First-principles data

We ran DFT (PBEsol) on the (221) surface of A15 Nb3Al (space group Pm-3n) and found that its surface energy γ is 2.32 J/m^2.

We ran HSE06 fit to orders, Monte Carlo on LiNi5CoO8 (space group Immm) (transition: Néel) and found that its T_N from exchange constants fitted to HSE06 energies of spin configurations is 303 K.

We ran r²SCAN+rVV10 on Hg₃Cd₄Te₆I₂ (space group Cm, monoclinic) and found that its rigidity modulus is 9 GPa and its Young modulus is 25 GPa.

When Ca₂ZrS₄ (space group Pbam, orthorhombic) is calculated with r²SCAN+rVV10, the ρ is 3.15 g/cc, the ΔE vs. competing phases is 17 meV per atom and the crystal binding energy relative to isolated atoms is 5.42 eV per atom.

When ZrTa3Fe7Co (space group P3m1) is calculated with DFT (PBEsol), the ρ is 11.85 g/cc, the ΔE vs. competing phases is 27 meV per atom and the density of states at the Fermi energy is 1.23 per eV per atom.

We ran r²SCAN+rVV10 on BeSi₂Sb₂ (space group C2, monoclinic) and found that its ΔHf is 0.04 eV per atom.

When Ni2Al2O5 (space group C2/m) is calculated with r²SCAN+U, the maximum magnetic moment on an individual atom is 1.65 μ_B, the saturation magnetisation μ_0M_s is 0.00 T and the E(lowest non-FM order) − E(FM) is -76 meV per magnetic atom.

We ran r²SCAN+rVV10 on Nb₂SeS₂ (space group C222₁, orthorhombic) and found that its magnetic moment is 0.00 μB per atom.

We ran DFT (r2SCAN) on CoNi₅ (space group F-43m, cubic) and found that its maximum magnetic moment on an individual atom is 2.19 μ_B, its saturation magnetisation μ_0M_s is 0.93 T, its unsigned degree of spin polarisation at EF is 76 % and its E(lowest non-FM order) − E(FM) is 39 meV per magnetic atom.

When a NaBaHgSb(100) slab (space group P4/nmm, tetragonal) is calculated with DFT (r2SCAN), the surface energy γ is 0.41 J/m^2.

We ran DFT (r2SCAN) on Ca₂Cu₅N₃ (space group Cmmm, orthorhombic) and found that its ΔHf is -0.17 eV per atom.

When Ru3Au5 (space group P3m1) is calculated with DFT (r2SCAN), the magnetic moment is 0.00 μB per atom.